Computed values

vacancy-compensated Al-doped HfO2 in the antipolar Pbca structure, 6.25% Al on cation sites, 1.56% V_O on O sites (on a (111) polar-phase template at 0% epitaxial strain, in its own energetically favored orientation, one Hf30Al2O63 quasirandom configuration) was studied in DFT-LDA (remark: not checked against measurements), where its shortest edge of the pseudocubic cell equals 4.942 Å, its middle edge of the pseudocubic cell equals 4.977 Å and its longest edge of the pseudocubic cell equals 5.150 Å.
Within DFT (PBEsol), t-phase HfO2 (space group P42/nmc) with 6.25 cation% Si (on a (111) polar-phase template at -1% epitaxial strain, in its own energetically favored orientation, one Hf30Si2O64 quasirandom configuration) (remark: not checked against measurements; the tetragonal cell is distorted, and is tetragonal only on average) is found to have a shortest edge of the pseudocubic cell of 5.039 Å, a middle edge of the pseudocubic cell of 5.072 Å and a longest edge of the pseudocubic cell of 5.202 Å.
6.25 cat.% Gd + 3.12 cat.% Si co-doped tetragonal ZrO2 (P42/nmc) with compensating O vacancies on 1.56% of O sites (zero external stress, random alloy modelled by one Zr29Gd2SiO63 SQS) was studied in DFT-LDA (remark: not checked against measurements), where its shortest edge of the pseudocubic cell equals 5.054 Å, its middle edge of the pseudocubic cell equals 5.054 Å and its longest edge of the pseudocubic cell equals 5.094 Å.
antipolar orthorhombic (Pbca) ZrO2 with La on 6.25% of the cation sites and Ta on 6.25% of the cation sites (stress-free, one quasi-random Zr28La2Ta2O64 cell) was studied in r2SCAN meta-GGA (remark: not checked against measurements), where its shortest edge of the pseudocubic cell equals 5.082 Å, its middle edge of the pseudocubic cell equals 5.130 Å and its longest edge of the pseudocubic cell equals 5.285 Å.
Sc/Nb-codoped ZrO2 in the antipolar Pbca phase, 6.25 cation% Sc and 6.25 cation% Nb (zero external stress, random alloy modelled by one Zr28Sc2Nb2O64 SQS) was studied in DFT-LDA (remark: not checked against measurements), where its shortest edge of the pseudocubic cell equals 4.969 Å, its middle edge of the pseudocubic cell equals 5.018 Å and its longest edge of the pseudocubic cell equals 5.196 Å.
Within r²SCAN+rVV10, Pbcn-phase HfO2 with Ce substituting 6.25% of the cations (on a (001) polar-phase template at 0% epitaxial strain, in its own energetically favored orientation, one Hf30Ce2O64 quasirandom configuration) (remark: not checked against measurements) is found to have a shortest edge of the pseudocubic cell of 5.046 Å, a middle edge of the pseudocubic cell of 5.252 Å and a longest edge of the pseudocubic cell of 5.612 Å.
tetragonal (P42/nmc) ZrO2 with Be on 3.12% of the cation sites and compensating vacancies on 1.56% of the O sites (clamped to the polar phase's (111) plane at -2% biaxial strain, in its own lowest orientation, one quasi-random Zr31BeO63 cell) was studied in r2SCAN meta-GGA (remark: not checked against measurements; the tetragonal cell is distorted, and is tetragonal only on average), where its shortest edge of the pseudocubic cell equals 5.080 Å, its middle edge of the pseudocubic cell equals 5.080 Å and its longest edge of the pseudocubic cell equals 5.231 Å.
monoclinic ZrO2, space group P21/c (in-plane lattice fixed to the polar phase's (111) plane at -3% biaxial strain, most stable orientation of this phase) was studied in r²SCAN+rVV10 (remark: not checked against measurements), where its shortest edge of the pseudocubic cell equals 5.106 Å, its middle edge of the pseudocubic cell equals 5.124 Å and its longest edge of the pseudocubic cell equals 5.261 Å.
Within r2SCAN meta-GGA, antipolar HfO2 (orthorhombic, Pbca, No. 61) with site occupancies of 6.25% Ta (cation) and 3.12% N (anion) (zero external stress, random alloy modelled by one Hf30Ta2O62N2 SQS) (remark: not checked against measurements) is found to have a shortest edge of the pseudocubic cell of 4.999 Å, a middle edge of the pseudocubic cell of 5.061 Å and a longest edge of the pseudocubic cell of 5.222 Å.
Within r2SCAN meta-GGA, antipolar o-HfO2 (Pbca) with Te substituted at 12.5% of the cation sites (zero external stress, random alloy modelled by one Hf28Te4O64 SQS) (remark: not checked against measurements) is found to have a shortest edge of the pseudocubic cell of 5.054 Å, a middle edge of the pseudocubic cell of 5.097 Å and a longest edge of the pseudocubic cell of 5.271 Å.
barium-doped o-HfO2 (Pbcn), dopant content 6.25% of cation sites, compensating oxygen-vacancy content 3.12% of oxygen sites (zero external stress, random alloy modelled by one Hf30Ba2O62 SQS) was studied in r²SCAN+rVV10 (remark: not checked against measurements), where its shortest edge of the pseudocubic cell equals 5.043 Å, its middle edge of the pseudocubic cell equals 5.150 Å and its longest edge of the pseudocubic cell equals 5.505 Å.
Within r2SCAN meta-GGA, polar orthorhombic (Pca21) ZrO2 with Mg on 3.12% of the cation sites and compensating vacancies on 1.56% of the O sites (clamped to the polar phase's (001) plane at 0% biaxial strain, in its own lowest orientation, one quasi-random Zr31MgO63 cell) (remark: not checked against measurements) is found to have a shortest edge of the pseudocubic cell of 5.070 Å, a middle edge of the pseudocubic cell of 5.107 Å and a longest edge of the pseudocubic cell of 5.277 Å.
Within DFT (PBEsol), Ti-doped m-ZrO2 (P21/c), 6.25 cat% Ti (on a (111) polar-phase template at -2% epitaxial strain, in its own energetically favored orientation, one Zr30Ti2O64 quasirandom configuration) (remark: not checked against measurements; the monoclinic phase is strongly distorted) is found to have a shortest edge of the pseudocubic cell of 5.041 Å, a middle edge of the pseudocubic cell of 5.146 Å and a longest edge of the pseudocubic cell of 5.348 Å.
the antipolar Pbca phase of HfO2 with 6.25% of the cations replaced by Y, another 3.12% by Si and 1.56% of the O atoms removed for charge compensation (zero external stress, random alloy modelled by one Hf29Y2SiO63 SQS) was studied in DFT-LDA (remark: not checked against measurements), where its shortest edge of the pseudocubic cell equals 4.966 Å, its middle edge of the pseudocubic cell equals 5.018 Å and its longest edge of the pseudocubic cell equals 5.171 Å.
vacancy-compensated Sr-doped HfO2 in the antipolar Pbca structure, 3.12% Sr on cation sites, 1.56% V_O on O sites (on a (111) polar-phase template at -3% epitaxial strain, in its own energetically favored orientation, one Hf31SrO63 quasirandom configuration) was studied in r²SCAN+rVV10 (remark: not checked against measurements), where its shortest edge of the pseudocubic cell equals 4.950 Å, its middle edge of the pseudocubic cell equals 5.025 Å and its longest edge of the pseudocubic cell equals 5.174 Å.
tetragonal P42/nmc HfO2 with In substituting 6.25% of the cation sites and charge-compensating vacancies on 1.56% of the O sites (zero external stress, random alloy modelled by one Hf30In2O63 SQS) was studied in r2SCAN meta-GGA (remark: not checked against measurements; the tetragonal cell is distorted, and is tetragonal only on average), where its shortest edge of the pseudocubic cell equals 5.069 Å, its middle edge of the pseudocubic cell equals 5.093 Å and its longest edge of the pseudocubic cell equals 5.202 Å.
monoclinic (P21/c) ZrO2 with Si on 3.12% of the cation sites and uncompensated vacancies on 1.56% of the O sites (stress-free, one quasi-random Zr31SiO63 cell) was studied in HSE06 hybrid DFT (remark: not checked against measurements), where its shortest edge of the pseudocubic cell equals 5.141 Å, its middle edge of the pseudocubic cell equals 5.163 Å and its longest edge of the pseudocubic cell equals 5.336 Å.
Within DFT (PBEsol), tetragonal P42/nmc HfO2 with Mn substituting 9.38% of the cation sites and charge-compensating vacancies on 4.69% of the O sites (zero external stress, random alloy modelled by one Hf29Mn3O61 SQS) (remark: not checked against measurements; the tetragonal cell is distorted, and is tetragonal only on average) is found to have a shortest edge of the pseudocubic cell of 5.068 Å, a middle edge of the pseudocubic cell of 5.075 Å and a longest edge of the pseudocubic cell of 5.077 Å.
tetragonal P42/nmc Hf0.5Zr0.5O2 with Er substituting 6.25% of the cation sites and charge-compensating vacancies on 1.56% of the O sites (on a (001) polar-phase template at -2% epitaxial strain, in its own energetically favored orientation, one Hf15Zr15Er2O63 quasirandom configuration) was studied in DFT-LDA (remark: not checked against measurements), where its shortest edge of the pseudocubic cell equals 4.911 Å, its middle edge of the pseudocubic cell equals 5.072 Å and its longest edge of the pseudocubic cell equals 5.102 Å.
Within DFT-LDA, vacancy-compensated Sb-doped HfO2 in the antipolar Pbca structure, 18.8% Sb on cation sites, 4.69% V_O on O sites (zero external stress, random alloy modelled by one Hf26Sb6O61 SQS) (remark: not checked against measurements; a more distorted form of the stress-free antipolar phase is lower) is found to have a shortest edge of the pseudocubic cell of 4.989 Å, a middle edge of the pseudocubic cell of 5.071 Å and a longest edge of the pseudocubic cell of 5.222 Å.
Within r²SCAN+rVV10, Co-substituted m-phase HfO2 (P21/c) with a Co cation fraction of 9.38% and a compensating O-vacancy fraction of 4.69% (zero external stress, random alloy modelled by one Hf29Co3O61 SQS) (remark: not checked against measurements) is found to have a shortest edge of the pseudocubic cell of 5.107 Å, a middle edge of the pseudocubic cell of 5.121 Å and a longest edge of the pseudocubic cell of 5.274 Å.
Within r2SCAN meta-GGA, Bi-substituted m-phase HfO2 (P21/c) with a Bi cation fraction of 12.5% and a compensating O-vacancy fraction of 3.12% (zero external stress, random alloy modelled by one Hf28Bi4O62 SQS) (remark: not checked against measurements) is found to have a shortest edge of the pseudocubic cell of 5.177 Å, a middle edge of the pseudocubic cell of 5.208 Å and a longest edge of the pseudocubic cell of 5.406 Å.
Within DFT-LDA, La/Nb co-doped tetragonal HfO2 (P42/nmc) with 12.5% La and 12.5% Nb on the cation sites (zero external stress, random alloy modelled by one Hf24La4Nb4O64 SQS) (remark: not checked against measurements) is found to have a shortest edge of the pseudocubic cell of 5.087 Å, a middle edge of the pseudocubic cell of 5.097 Å and a longest edge of the pseudocubic cell of 5.140 Å.
tetragonal (P42/nmc) ZrO2 with La on 6.25% of the cation sites, Ce on 3.12% of the cation sites and compensating vacancies on 1.56% of the O sites (stress-free, one quasi-random Zr29La2CeO63 cell) was studied in r²SCAN+rVV10 (remark: not checked against measurements), where its shortest edge of the pseudocubic cell equals 5.133 Å, its middle edge of the pseudocubic cell equals 5.146 Å and its longest edge of the pseudocubic cell equals 5.210 Å.
t-ZrO2 (P42/nmc) with 3.12% N on the anion sites and 1.56% compensating O vacancies (per O site) (fully relaxed Zr32O61N2 supercell) was studied in DFT (PBEsol) (remark: not checked against measurements), where its shortest edge of the pseudocubic cell equals 5.072 Å, its middle edge of the pseudocubic cell equals 5.076 Å and its longest edge of the pseudocubic cell equals 5.159 Å.
Within r2SCAN meta-GGA, Er-substituted m-phase ZrO2 (P21/c) with an Er cation fraction of 6.25% and a compensating O-vacancy fraction of 1.56% (zero external stress, random alloy modelled by one Zr30Er2O63 SQS) (remark: not checked against measurements) is found to have a shortest edge of the pseudocubic cell of 5.185 Å, a middle edge of the pseudocubic cell of 5.227 Å and a longest edge of the pseudocubic cell of 5.352 Å.
Within r2SCAN meta-GGA, the monoclinic P21/c phase of Hf0.5Zr0.5O2 with 6.25 cat.% La, a compensating O-vacancy site fraction of 1.56% and an uncompensated one of 3.12% (zero external stress, random alloy modelled by one Hf15Zr15La2O61 SQS) (remark: not checked against measurements) is found to have a shortest edge of the pseudocubic cell of 5.141 Å, a middle edge of the pseudocubic cell of 5.242 Å and a longest edge of the pseudocubic cell of 5.310 Å.
Within r2SCAN meta-GGA, HfO2 in space group Pca2₁ (No. 29) (in-plane lattice fixed to the polar phase's (001) plane at -2% biaxial strain, most stable orientation of this phase) (remark: not checked against measurements) is found to have a shortest edge of the pseudocubic cell of 4.929 Å, a middle edge of the pseudocubic cell of 5.142 Å and a longest edge of the pseudocubic cell of 5.263 Å.
Within DFT (PBEsol), antipolar o-Hf0.5Zr0.5O2 (Pbca) with Ti substituted at 6.25% of the cation sites (on a (001) polar-phase template at 0% epitaxial strain, in its own energetically favored orientation, one Hf15Zr15Ti2O64 quasirandom configuration) (remark: not checked against measurements) is found to have a shortest edge of the pseudocubic cell of 4.989 Å, a middle edge of the pseudocubic cell of 5.014 Å and a longest edge of the pseudocubic cell of 5.234 Å.
scandium-doped o-Hf0.5Zr0.5O2 (Pbcn), dopant content 6.25% of cation sites, compensating oxygen-vacancy content 1.56% of oxygen sites (zero external stress, random alloy modelled by one Hf15Zr15Sc2O63 SQS) was studied in DFT (PBEsol) (remark: not checked against measurements), where its shortest edge of the pseudocubic cell equals 4.955 Å, its middle edge of the pseudocubic cell equals 5.198 Å and its longest edge of the pseudocubic cell equals 5.667 Å.
Within r²SCAN+rVV10, tantalum- and nitrogen-doped Hf0.5Zr0.5O2 in the nonpolar Pbcn o-phase (3.12% of cation sites and 1.56% of anion sites, respectively) (zero external stress, random alloy modelled by one Zr16Hf15TaO63N SQS) (remark: not checked against measurements) is found to have a shortest edge of the pseudocubic cell of 4.949 Å, a middle edge of the pseudocubic cell of 5.199 Å and a longest edge of the pseudocubic cell of 5.689 Å.
monoclinic (P21/c) HfO2 with Y on 6.25% of the cation sites and Nb on 6.25% of the cation sites (clamped to the polar phase's (001) plane at +2% biaxial strain, in its own lowest orientation, one quasi-random Hf28Y2Nb2O64 cell) was studied in DFT (PBEsol) (remark: not checked against measurements), where its shortest edge of the pseudocubic cell equals 5.124 Å, its middle edge of the pseudocubic cell equals 5.130 Å and its longest edge of the pseudocubic cell equals 5.341 Å.